Computed values

According to r²SCAN+rVV10, AgSb5 in Cmmm has a resistivity–mean free path product along the worst axis of 12.3 ×10⁻¹⁶ Ω m².
At the r²SCAN+rVV10 level, LaBiSb2 in P4/mmm shows a resistivity–mean free path product along the worst axis of 11.1 ×10⁻¹⁶ Ω m².
At the r2SCAN level, SrAg3Ge in P4/nmm shows a resistivity–mean free path product along the worst axis of 25.5 ×10⁻¹⁶ Ω m².
According to r2SCAN, PaCo3P in I4mm has a resistivity–mean free path product along the worst axis of 65.4 ×10⁻¹⁶ Ω m².
According to r²SCAN+rVV10, BaMgBi3 in Pbcm has a resistivity–mean free path product along the worst axis of 820 ×10⁻¹⁶ Ω m².
According to r2SCAN, Sr3Pd2Ga in Pnma has a resistivity–mean free path product along the worst axis of 43.3 ×10⁻¹⁶ Ω m².
At the r2SCAN level, YPt3P in P4mm shows a resistivity–mean free path product along the worst axis of 16.8 ×10⁻¹⁶ Ω m².
According to r2SCAN, Y4C in P-3m1 has a resistivity–mean free path product along the worst axis of 366 ×10⁻¹⁶ Ω m² and a current spin polarisation P of 16 %.
According to r²SCAN+rVV10, FeTaNb2Se10 in Pm has a resistivity–mean free path product along the worst axis of 628 ×10⁻¹⁶ Ω m² and a current spin polarisation P of 20 %.
At the r2SCAN level, MgNi3Zn2 in P4/mmm shows a resistivity–mean free path product along the worst axis of 13.2 ×10⁻¹⁶ Ω m².
According to r2SCAN, LiMgPb2 in P4/mmm has a resistivity–mean free path product along the worst axis of 9.83 ×10⁻¹⁶ Ω m².
According to r2SCAN, BaAg2Ga6 in Immm has a resistivity–mean free path product along the worst axis of 23.4 ×10⁻¹⁶ Ω m².
At the r²SCAN+rVV10 level, Au3Bi5Sb in P31m shows a resistivity–mean free path product along the worst axis of 13.2 ×10⁻¹⁶ Ω m².
At the r2SCAN level, BaAu4Ga in C2/m shows a resistivity–mean free path product along the worst axis of 24.5 ×10⁻¹⁶ Ω m².
At the r²SCAN+rVV10 level, HgTaS2 in R-3m shows a resistivity–mean free path product along the worst axis of 52.1 ×10⁻¹⁶ Ω m².
According to r2SCAN, Ca4Au5In in P4/mmm has a resistivity–mean free path product along the worst axis of 15.6 ×10⁻¹⁶ Ω m².
At the r2SCAN level, La5Au4Ga in P4/mmm shows a resistivity–mean free path product along the worst axis of 21.1 ×10⁻¹⁶ Ω m².
According to r2SCAN, Ta4MnNi in I422 has a resistivity–mean free path product along the worst axis of 19.3 ×10⁻¹⁶ Ω m² and a current spin polarisation P of 36 %.
At the r2SCAN level, Pt4Zn5Ga2 in P2/m shows a resistivity–mean free path product along the worst axis of 15.6 ×10⁻¹⁶ Ω m².
According to r2SCAN, Sr2YCu4O8 in Cmmm has a resistivity–mean free path product along the worst axis of 366 ×10⁻¹⁶ Ω m².
According to r2SCAN, ScAu4In in Cmmm has a resistivity–mean free path product along the worst axis of 17.2 ×10⁻¹⁶ Ω m².
According to r2SCAN, Sc4SbN2S in P-6m2 has a resistivity–mean free path product along the worst axis of 47.7 ×10⁻¹⁶ Ω m².
According to r2SCAN, Zr2Co2Ir in Immm has a resistivity–mean free path product along the worst axis of 19.3 ×10⁻¹⁶ Ω m².
At the r2SCAN level, CaTiIr2 in P4/mmm shows a resistivity–mean free path product along the worst axis of 15.5 ×10⁻¹⁶ Ω m².